DFT results

| Compound | Space group | Case | Functional | Remark | Result |
|---|---|---|---|---|---|
| TaNi2Te3 | P21/m | DFT-r2SCAN optimised structure, b0 < a0 < c0 | r²SCAN + Boltzmann transport with a constant mean free path | this method missed its lab check; without dispersion, so weakly bound layers or chains may lie too far apart; the mean Hall coefficient's sign depends on the scattering that is assumed; so anisotropic that a polycrystal's value can lie far from the mean; numerically unsure, as it hardly conducts in one direction | directional mean of the ordinary Hall coefficient for ωcτ ≪ 1 at 295 K (RH < 0 for electrons) 11.7 ×10⁻¹⁰ m³/C |
| pyrite-type PtBi2 | Pa-3 | DFT-r2SCAN optimised crystal structure | r²SCAN + Boltzmann transport with a constant mean free path | this method missed its lab check; without dispersion, so weakly bound layers or chains may lie too far apart; the mean Hall coefficient's sign depends on the scattering that is assumed; the bands' parts of the mean Hall coefficient nearly cancel, so unequal scattering could change even its sign | ordinary low-field Hall coefficient RH at 295 K (negative for electrons) 5.36 ×10⁻¹⁰ m³/C |
| Ag | - | DFT-r2SCAN optimised crystal structure | r²SCAN + Boltzmann transport with a constant relaxation time | this method missed its lab check on Hall coefficients for a constant mean free path | ordinary low-field Hall coefficient RH at 295 K (negative for electrons) -0.857 ×10⁻¹⁰ m³/C |
| HfRuSi | Ima2 | DFT-r2SCAN optimised structure, c0 < a0 < b0 | r²SCAN with spin–orbit coupling + Boltzmann transport with a constant relaxation time | the same calculation in r2SCAN missed its lab check on Hall coefficients for a constant mean free path; so anisotropic that a polycrystal's value can lie far from the mean | ordinary Hall effect (OHE) coefficient in a weak a-axis magnetic field at 295 K (negative for electrons) 7.77 ×10⁻¹⁰ m³/C; 295 K ordinary Hall coeff. (low field, B along b, − for electrons, + for holes) 4.35 ×10⁻¹⁰ m³/C; weak-field ordinary Hall constant at 295 K for a c-axis field (positive if hole-like) -3.61 ×10⁻¹⁰ m³/C; directional mean of the ordinary Hall coefficient for ωcτ ≪ 1 at 295 K (RH < 0 for electrons) 2.84 ×10⁻¹⁰ m³/C |
| TlCu4S3 | P4/mmm | DFT-r2SCAN optimised crystal structure | r²SCAN + Boltzmann transport with a constant relaxation time | this method missed its lab check on Hall coefficients for a constant mean free path; so anisotropic that a polycrystal's value can lie far from the mean | ordinary Hall effect (OHE) coefficient in a weak a-axis magnetic field at 295 K (negative for electrons) 1.93 ×10⁻¹⁰ m³/C; weak-field ordinary Hall constant at 295 K for a c-axis field (positive if hole-like) 4.58 ×10⁻¹⁰ m³/C; directional mean of the ordinary Hall coefficient for ωcτ ≪ 1 at 295 K (RH < 0 for electrons) 2.81 ×10⁻¹⁰ m³/C |
| Ca2Zn3Sn6 | Cmcm | DFT-r2SCAN optimised structure, c0 < a0 < b0 | r²SCAN + Boltzmann transport with a constant mean free path | this method missed its lab check; the mean Hall coefficient's sign depends on the scattering that is assumed; the bands' parts of the mean Hall coefficient nearly cancel, so unequal scattering could change even its sign | ordinary Hall effect (OHE) coefficient in a weak a-axis magnetic field at 295 K (negative for electrons) 5.92 ×10⁻¹⁰ m³/C; 295 K ordinary Hall coeff. (low field, B along b, − for electrons, + for holes) -9.83 ×10⁻¹⁰ m³/C; weak-field ordinary Hall constant at 295 K for a c-axis field (positive if hole-like) 0.561 ×10⁻¹⁰ m³/C; directional mean of the ordinary Hall coefficient for ωcτ ≪ 1 at 295 K (RH < 0 for electrons) -1.12 ×10⁻¹⁰ m³/C |
| ZrCu2P2 | P-3m1 | DFT-r2SCAN optimised crystal structure | r²SCAN with spin–orbit coupling + Boltzmann transport with a constant relaxation time | the same calculation in r2SCAN missed its lab check on Hall coefficients for a constant mean free path; the mean Hall coefficient's sign depends on the scattering that is assumed | ordinary Hall effect (OHE) coefficient in a weak a-axis magnetic field at 295 K (negative for electrons) -5.05 ×10⁻¹⁰ m³/C; weak-field ordinary Hall constant at 295 K for a c-axis field (positive if hole-like) 21.3 ×10⁻¹⁰ m³/C; directional mean of the ordinary Hall coefficient for ωcτ ≪ 1 at 295 K (RH < 0 for electrons) 3.73 ×10⁻¹⁰ m³/C |
| LuRhIn | Pnma | DFT-r2SCAN optimised structure, b0 < a0 < c0 | PBEsol + Boltzmann transport with a constant relaxation time | the same calculation in r2SCAN missed its lab check on Hall coefficients for a constant mean free path; so anisotropic that a polycrystal's value can lie far from the mean | ordinary Hall effect (OHE) coefficient in a weak a-axis magnetic field at 295 K (negative for electrons) 3.64 ×10⁻¹⁰ m³/C; 295 K ordinary Hall coeff. (low field, B along b, − for electrons, + for holes) 4.97 ×10⁻¹⁰ m³/C; weak-field ordinary Hall constant at 295 K for a c-axis field (positive if hole-like) 3.39 ×10⁻¹⁰ m³/C; directional mean of the ordinary Hall coefficient for ωcτ ≪ 1 at 295 K (RH < 0 for electrons) 4.00 ×10⁻¹⁰ m³/C |
| CaRu2P2 | I4/mmm | DFT-r2SCAN optimised crystal structure | r²SCAN + Boltzmann transport with a constant relaxation time | this method missed its lab check on Hall coefficients for a constant mean free path | ordinary Hall effect (OHE) coefficient in a weak a-axis magnetic field at 295 K (negative for electrons) 3.33 ×10⁻¹⁰ m³/C; weak-field ordinary Hall constant at 295 K for a c-axis field (positive if hole-like) -1.58 ×10⁻¹⁰ m³/C; directional mean of the ordinary Hall coefficient for ωcτ ≪ 1 at 295 K (RH < 0 for electrons) 1.69 ×10⁻¹⁰ m³/C |
| LaRhIn2 | Cmcm | relaxed using the r2SCAN functional, a the shortest axis and b the longest | LAK + Boltzmann transport with a constant relaxation time | the same calculation in r2SCAN missed its lab check on Hall coefficients for a constant mean free path | ordinary Hall effect (OHE) coefficient in a weak a-axis magnetic field at 295 K (negative for electrons) -1.58 ×10⁻¹⁰ m³/C; 295 K ordinary Hall coeff. (low field, B along b, − for electrons, + for holes) 7.83 ×10⁻¹⁰ m³/C; weak-field ordinary Hall constant at 295 K for a c-axis field (positive if hole-like) 1.59 ×10⁻¹⁰ m³/C; directional mean of the ordinary Hall coefficient for ωcτ ≪ 1 at 295 K (RH < 0 for electrons) 2.62 ×10⁻¹⁰ m³/C |
| EuGe2-type CaSi2 | P-3m1 | r2SCAN structure | LAK + Boltzmann transport with a constant relaxation time | the same calculation in r2SCAN missed its lab check on Hall coefficients for a constant mean free path; the mean Hall coefficient's sign depends on the scattering that is assumed | ordinary Hall effect (OHE) coefficient in a weak a-axis magnetic field at 295 K (negative for electrons) 1.43 ×10⁻¹⁰ m³/C; weak-field ordinary Hall constant at 295 K for a c-axis field (positive if hole-like) -11.4 ×10⁻¹⁰ m³/C; directional mean of the ordinary Hall coefficient for ωcτ ≪ 1 at 295 K (RH < 0 for electrons) -2.85 ×10⁻¹⁰ m³/C |
| CaZn2Si2 | I4/mmm | DFT-r2SCAN optimised crystal structure | HSE06 + Boltzmann transport with a constant relaxation time | the same calculation in r2SCAN missed its lab check on Hall coefficients for a constant mean free path; a component's sign depends on the scattering that is assumed | ordinary Hall effect (OHE) coefficient in a weak a-axis magnetic field at 295 K (negative for electrons) 6.62 ×10⁻¹⁰ m³/C; weak-field ordinary Hall constant at 295 K for a c-axis field (positive if hole-like) 1.00 ×10⁻¹⁰ m³/C; directional mean of the ordinary Hall coefficient for ωcτ ≪ 1 at 295 K (RH < 0 for electrons) 4.75 ×10⁻¹⁰ m³/C |
| Ba2PdP3 | P21/c | r2SCAN structure, axes a < b < c | LAK + Boltzmann transport with a constant relaxation time | the same calculation in r2SCAN missed its lab check on Hall coefficients for a constant mean free path; without dispersion, so weakly bound layers or chains may lie too far apart; a component's sign depends on the scattering that is assumed; so anisotropic that a polycrystal's value can lie far from the mean | directional mean of the ordinary Hall coefficient for ωcτ ≪ 1 at 295 K (RH < 0 for electrons) 10.8 ×10⁻¹⁰ m³/C |
| ZrRhGe | Pnma | DFT-r2SCAN optimised structure, b0 < a0 < c0 | PBEsol + Boltzmann transport with a constant relaxation time | the same calculation in r2SCAN missed its lab check on Hall coefficients for a constant mean free path | ordinary Hall effect (OHE) coefficient in a weak a-axis magnetic field at 295 K (negative for electrons) -0.343 ×10⁻¹⁰ m³/C; 295 K ordinary Hall coeff. (low field, B along b, − for electrons, + for holes) 2.19 ×10⁻¹⁰ m³/C; weak-field ordinary Hall constant at 295 K for a c-axis field (positive if hole-like) 1.65 ×10⁻¹⁰ m³/C; directional mean of the ordinary Hall coefficient for ωcτ ≪ 1 at 295 K (RH < 0 for electrons) 1.16 ×10⁻¹⁰ m³/C |
| MgGa | I41/a | DFT-r2SCAN optimised crystal structure | r²SCAN + Boltzmann transport with a constant mean free path | this method missed its lab check | ordinary Hall effect (OHE) coefficient in a weak a-axis magnetic field at 295 K (negative for electrons) 1.50 ×10⁻¹⁰ m³/C; weak-field ordinary Hall constant at 295 K for a c-axis field (positive if hole-like) 3.00 ×10⁻¹⁰ m³/C; directional mean of the ordinary Hall coefficient for ωcτ ≪ 1 at 295 K (RH < 0 for electrons) 2.00 ×10⁻¹⁰ m³/C |
| thiospinel CuZr2S4 | - | DFT-r2SCAN optimised crystal structure | HSE06 + Boltzmann transport with a constant relaxation time | the same calculation in r2SCAN missed its lab check on Hall coefficients for a constant mean free path | ordinary low-field Hall coefficient RH at 295 K (negative for electrons) -6.37 ×10⁻¹⁰ m³/C |
| alpha-ThSi2-type LaSi2 | - | DFT-r2SCAN optimised crystal structure | HSE06 + Boltzmann transport with a constant mean free path | the same calculation in r2SCAN missed its lab check | ordinary Hall effect (OHE) coefficient in a weak a-axis magnetic field at 295 K (negative for electrons) -2.40 ×10⁻¹⁰ m³/C; weak-field ordinary Hall constant at 295 K for a c-axis field (positive if hole-like) 2.15 ×10⁻¹⁰ m³/C; directional mean of the ordinary Hall coefficient for ωcτ ≪ 1 at 295 K (RH < 0 for electrons) -0.885 ×10⁻¹⁰ m³/C |
| AlB2-type LuB2 | P6/mmm | - | r²SCAN + Boltzmann transport with electron-phonon scattering | this method missed its lab check on Hall coefficients for a constant mean free path | ordinary Hall effect (OHE) coefficient in a weak a-axis magnetic field at 295 K (negative for electrons) 0.643 ×10⁻¹⁰ m³/C; weak-field ordinary Hall constant at 295 K for a c-axis field (positive if hole-like) -0.668 ×10⁻¹⁰ m³/C; directional mean of the ordinary Hall coefficient for ωcτ ≪ 1 at 295 K (RH < 0 for electrons) 0.206 ×10⁻¹⁰ m³/C; phonon-limited Hall mobility at 295 K from direction-averaged transport coefficients 2.1 cm²/(V s) |
| Re3B | Cmcm | r2SCAN structure, axes a < c < b | PBEsol + Boltzmann transport with a constant mean free path | the same calculation in r2SCAN missed its lab check; so anisotropic that a polycrystal's value can lie far from the mean | ordinary Hall effect (OHE) coefficient in a weak a-axis magnetic field at 295 K (negative for electrons) -1.94 ×10⁻¹⁰ m³/C; 295 K ordinary Hall coeff. (low field, B along b, − for electrons, + for holes) -0.006 ×10⁻¹⁰ m³/C; weak-field ordinary Hall constant at 295 K for a c-axis field (positive if hole-like) -1.59 ×10⁻¹⁰ m³/C; directional mean of the ordinary Hall coefficient for ωcτ ≪ 1 at 295 K (RH < 0 for electrons) -1.18 ×10⁻¹⁰ m³/C |
| YAgPb | P-62m | DFT-r2SCAN optimised crystal structure | r²SCAN with spin–orbit coupling + Boltzmann transport with a constant mean free path | the same calculation in r2SCAN missed its lab check; so anisotropic that a polycrystal's value can lie far from the mean | ordinary Hall effect (OHE) coefficient in a weak a-axis magnetic field at 295 K (negative for electrons) -61.7 ×10⁻¹⁰ m³/C; weak-field ordinary Hall constant at 295 K for a c-axis field (positive if hole-like) 71.2 ×10⁻¹⁰ m³/C; directional mean of the ordinary Hall coefficient for ωcτ ≪ 1 at 295 K (RH < 0 for electrons) -17.4 ×10⁻¹⁰ m³/C |
| VIr3 | Pm-3m | - | RPBE + Boltzmann transport with electron-phonon scattering | the same calculation in r2SCAN missed its lab check on Hall coefficients for a constant mean free path | ordinary low-field Hall coefficient RH at 295 K (negative for electrons) 3.28 ×10⁻¹⁰ m³/C; μ_Hall (T = 295 K, e-ph scattering only) 26 cm²/(V s) |
| ZrCo2Si2 | I4/mmm | DFT-r2SCAN optimised crystal structure | LAK + Boltzmann transport with a constant relaxation time | the same calculation in r2SCAN missed its lab check on Hall coefficients for a constant mean free path | ordinary Hall effect (OHE) coefficient in a weak a-axis magnetic field at 295 K (negative for electrons) 1.37 ×10⁻¹⁰ m³/C; weak-field ordinary Hall constant at 295 K for a c-axis field (positive if hole-like) 1.44 ×10⁻¹⁰ m³/C; directional mean of the ordinary Hall coefficient for ωcτ ≪ 1 at 295 K (RH < 0 for electrons) 1.39 ×10⁻¹⁰ m³/C |
| full-Heusler LuNi2Sn | - | DFT-r2SCAN optimised crystal structure | PBEsol + Boltzmann transport with a constant mean free path | the same calculation in r2SCAN missed its lab check | ordinary low-field Hall coefficient RH at 295 K (negative for electrons) 0.880 ×10⁻¹⁰ m³/C |
| SrNi12B6 | R-3m | DFT-r2SCAN optimised crystal structure | r²SCAN with spin–orbit coupling + Boltzmann transport with a constant mean free path | the same calculation in r2SCAN missed its lab check | ordinary Hall effect (OHE) coefficient in a weak a-axis magnetic field at 295 K (negative for electrons) -1.26 ×10⁻¹⁰ m³/C; weak-field ordinary Hall constant at 295 K for a c-axis field (positive if hole-like) -0.279 ×10⁻¹⁰ m³/C; directional mean of the ordinary Hall coefficient for ωcτ ≪ 1 at 295 K (RH < 0 for electrons) -0.934 ×10⁻¹⁰ m³/C |